DFT results

| compound | space group | functional | theoretical band gap [eV] |
|---|---|---|---|
| Na₂AgCuSe₂ | #187 | MS2 | 0.00 |
| In5P3SO2 | Pmm2 | LDA | 0.00 |